Computed values

When tetragonal Mg2 O8 Sr1 V2 in No. 110 (at 600 K) is calculated with r2SCAN meta-GGA, the frequency at which the normalised accumulated lattice thermal conductivity for 100 nm crystallites reaches 50% is 59 cm-1 and the frequency at which the normalised accumulated lattice thermal conductivity for 100 nm crystallites reaches 90% is 350 cm-1.

We ran r2SCAN meta-GGA on LaBiO4 in P21/c (at 600 K) and found that its frequency at which the normalised accumulated lattice thermal conductivity for 100 nm crystallites reaches 50% is 57 cm-1 and its frequency at which the normalised accumulated lattice thermal conductivity for 100 nm crystallites reaches 90% is 192 cm-1.

We ran r²SCAN+rVV10 on orthorhombic In2 S1 Te2 in No. 44 (at 300 K) and found that its frequency at which the normalised accumulated lattice thermal conductivity for 100 nm crystallites reaches 50% is 37 cm-1 and its frequency at which the normalised accumulated lattice thermal conductivity for 100 nm crystallites reaches 90% is 74 cm-1.

When orthorhombic As3 Ba3 Nb1 O1 in No. 62 (at 300 K) is calculated with r²SCAN+rVV10, the frequency at which the normalised accumulated lattice thermal conductivity for 100 nm crystallites reaches 50% is 43 cm-1 and the frequency at which the normalised accumulated lattice thermal conductivity for 100 nm crystallites reaches 90% is 86 cm-1.

We ran r²SCAN+U on orthorhombic Mn1 O4 V1 in No. 74 (at 600 K) and found that its frequency at which the normalised accumulated lattice thermal conductivity for 100 nm crystallites reaches 50% is 127 cm-1 and its frequency at which the normalised accumulated lattice thermal conductivity for 100 nm crystallites reaches 90% is 452 cm-1.

When rhombohedral Dy1 O2 Rb1 in No. 166 (at 300 K) is calculated with r2SCAN meta-GGA, the frequency at which the normalised accumulated lattice thermal conductivity for 100 nm crystallites reaches 50% is 93 cm-1 and the frequency at which the normalised accumulated lattice thermal conductivity for 100 nm crystallites reaches 90% is 174 cm-1.

We ran r2SCAN meta-GGA on rhombohedral Ca1 In2 O6 Ti1 in No. 146 (at 600 K) and found that its frequency at which the normalised accumulated lattice thermal conductivity for 100 nm crystallites reaches 50% is 69 cm-1 and its frequency at which the normalised accumulated lattice thermal conductivity for 100 nm crystallites reaches 90% is 204 cm-1.

When BaLaCuS3 in Pnma (at 300 K) is calculated with r²SCAN+rVV10, the frequency at which the normalised accumulated lattice thermal conductivity for 100 nm crystallites reaches 50% is 51 cm-1 and the frequency at which the normalised accumulated lattice thermal conductivity for 100 nm crystallites reaches 90% is 122 cm-1.

When zinc-blende BePo in No. 216 (at 600 K) is calculated with r2SCAN meta-GGA, the frequency at which the normalised accumulated lattice thermal conductivity for 100 nm crystallites reaches 50% is 67 cm-1 and the frequency at which the normalised accumulated lattice thermal conductivity for 100 nm crystallites reaches 90% is 98 cm-1.

When Mg2V3O8 in C2/m (at 600 K) is calculated with r²SCAN+U, the frequency at which the normalised accumulated lattice thermal conductivity for 100 nm crystallites reaches 50% is 96 cm-1 and the frequency at which the normalised accumulated lattice thermal conductivity for 100 nm crystallites reaches 90% is 301 cm-1.

We ran r²SCAN+U on trigonal Ca1 F6 Ni2 in No. 162 (at 300 K) and found that its frequency at which the normalised accumulated lattice thermal conductivity for 100 nm crystallites reaches 50% is 103 cm-1 and its frequency at which the normalised accumulated lattice thermal conductivity for 100 nm crystallites reaches 90% is 227 cm-1.

We ran r2SCAN meta-GGA on KCuO in I4/mmm (at 300 K) and found that its frequency at which the normalised accumulated lattice thermal conductivity for 100 nm crystallites reaches 50% is 55 cm-1 and its frequency at which the normalised accumulated lattice thermal conductivity for 100 nm crystallites reaches 90% is 115 cm-1.

When RbNa2Au3As2 in R-3m (at 300 K) is calculated with r²SCAN+rVV10, the frequency at which the normalised accumulated lattice thermal conductivity for 100 nm crystallites reaches 50% is 29 cm-1 and the frequency at which the normalised accumulated lattice thermal conductivity for 100 nm crystallites reaches 90% is 97 cm-1.

We ran r2SCAN meta-GGA on orthorhombic O4 Sc2 Sr1 in No. 63 (at 300 K) and found that its frequency at which the normalised accumulated lattice thermal conductivity for 100 nm crystallites reaches 50% is 123 cm-1 and its frequency at which the normalised accumulated lattice thermal conductivity for 100 nm crystallites reaches 90% is 298 cm-1.

When K4Na2TeO6 in P21/c (at 300 K) is calculated with r2SCAN meta-GGA, the frequency at which the normalised accumulated lattice thermal conductivity for 100 nm crystallites reaches 50% is 64 cm-1 and the frequency at which the normalised accumulated lattice thermal conductivity for 100 nm crystallites reaches 90% is 461 cm-1.

We ran r2SCAN meta-GGA on rhombohedral Cr8 Cu3 Se16 Zn1 in No. 160 (at 300 K) and found that its frequency at which the normalised accumulated lattice thermal conductivity for 100 nm crystallites reaches 50% is 60 cm-1 and its frequency at which the normalised accumulated lattice thermal conductivity for 100 nm crystallites reaches 90% is 123 cm-1.

We ran r²SCAN+U on triclinic Na2Co(SeO4)2·2H2O in No. 2 (at 300 K) and found that its frequency at which the normalised accumulated lattice thermal conductivity for 100 nm crystallites reaches 50% is 61 cm-1 and its frequency at which the normalised accumulated lattice thermal conductivity for 100 nm crystallites reaches 90% is 172 cm-1.

We ran r²SCAN+rVV10 on monoclinic Eu1 I2 in No. 14 (at 300 K) and found that its frequency at which the normalised accumulated lattice thermal conductivity for 100 nm crystallites reaches 50% is 26 cm-1 and its frequency at which the normalised accumulated lattice thermal conductivity for 100 nm crystallites reaches 90% is 82 cm-1.

When monoclinic B8 La2 O15 in No. 13 (at 600 K) is calculated with r2SCAN meta-GGA, the frequency at which the normalised accumulated lattice thermal conductivity for 100 nm crystallites reaches 50% is 171 cm-1 and the frequency at which the normalised accumulated lattice thermal conductivity for 100 nm crystallites reaches 90% is 671 cm-1.

When orthorhombic Ca1 Ga1 La1 O4 in No. 62 (at 300 K) is calculated with r2SCAN meta-GGA, the frequency at which the normalised accumulated lattice thermal conductivity for 100 nm crystallites reaches 50% is 71 cm-1 and the frequency at which the normalised accumulated lattice thermal conductivity for 100 nm crystallites reaches 90% is 197 cm-1.

We ran r2SCAN meta-GGA on rhombohedral I6 K2 O18 Ti1 in No. 148 (at 600 K) and found that its frequency at which the normalised accumulated lattice thermal conductivity for 100 nm crystallites reaches 50% is 42 cm-1 and its frequency at which the normalised accumulated lattice thermal conductivity for 100 nm crystallites reaches 90% is 321 cm-1.

We ran r²SCAN+rVV10 on K2NaGaP2 in Ibam (at 300 K) and found that its frequency at which the normalised accumulated lattice thermal conductivity for 100 nm crystallites reaches 50% is 60 cm-1 and its frequency at which the normalised accumulated lattice thermal conductivity for 100 nm crystallites reaches 90% is 148 cm-1.

We ran r2SCAN meta-GGA on orthorhombic Cr1 In1 S4 Zn1 in No. 74 (at 600 K) and found that its frequency at which the normalised accumulated lattice thermal conductivity for 100 nm crystallites reaches 50% is 56 cm-1 and its frequency at which the normalised accumulated lattice thermal conductivity for 100 nm crystallites reaches 90% is 185 cm-1.

We ran r2SCAN meta-GGA on SC16 GaAs in No. 205 (at 300 K) and found that its frequency at which the normalised accumulated lattice thermal conductivity for 100 nm crystallites reaches 50% is 68 cm-1 and its frequency at which the normalised accumulated lattice thermal conductivity for 100 nm crystallites reaches 90% is 173 cm-1.

When monoclinic Ge1 N2 Sr1 in No. 15 (at 300 K) is calculated with r2SCAN meta-GGA, the frequency at which the normalised accumulated lattice thermal conductivity for 100 nm crystallites reaches 50% is 90 cm-1 and the frequency at which the normalised accumulated lattice thermal conductivity for 100 nm crystallites reaches 90% is 252 cm-1.

We ran r²SCAN+rVV10 on triclinic Cl2 Re3 Se4 Tl1 in No. 2 (at 300 K) and found that its frequency at which the normalised accumulated lattice thermal conductivity for 100 nm crystallites reaches 50% is 26 cm-1 and its frequency at which the normalised accumulated lattice thermal conductivity for 100 nm crystallites reaches 90% is 165 cm-1.

When PtGeO4 in C2/m (at 300 K) is calculated with r²SCAN+rVV10, the frequency at which the normalised accumulated lattice thermal conductivity for 100 nm crystallites reaches 50% is 113 cm-1 and the frequency at which the normalised accumulated lattice thermal conductivity for 100 nm crystallites reaches 90% is 236 cm-1.

When triclinic Na2 O7 S2 in No. 2 (at 300 K) is calculated with r2SCAN meta-GGA, the frequency at which the normalised accumulated lattice thermal conductivity for 100 nm crystallites reaches 50% is 64 cm-1 and the frequency at which the normalised accumulated lattice thermal conductivity for 100 nm crystallites reaches 90% is 577 cm-1.

We ran r2SCAN meta-GGA on tetragonal Ca1 Ge1 O3 in No. 88 (at 300 K) and found that its frequency at which the normalised accumulated lattice thermal conductivity for 100 nm crystallites reaches 50% is 71 cm-1 and its frequency at which the normalised accumulated lattice thermal conductivity for 100 nm crystallites reaches 90% is 189 cm-1.

We ran r²SCAN+rVV10 on hexagonal N1 Na1 Sn1 in No. 186 (at 300 K) and found that its frequency at which the normalised accumulated lattice thermal conductivity for 100 nm crystallites reaches 50% is 111 cm-1 and its frequency at which the normalised accumulated lattice thermal conductivity for 100 nm crystallites reaches 90% is 171 cm-1.

When Sr2EuCu2GaO7 in Ima2 (at 300 K) is calculated with r2SCAN meta-GGA, the frequency at which the normalised accumulated lattice thermal conductivity for 100 nm crystallites reaches 50% is 74 cm-1 and the frequency at which the normalised accumulated lattice thermal conductivity for 100 nm crystallites reaches 90% is 327 cm-1.

When orthorhombic As1 Ga1 Sr1 in No. 62 (at 300 K) is calculated with r²SCAN+rVV10, the frequency at which the normalised accumulated lattice thermal conductivity for 100 nm crystallites reaches 50% is 63 cm-1 and the frequency at which the normalised accumulated lattice thermal conductivity for 100 nm crystallites reaches 90% is 130 cm-1.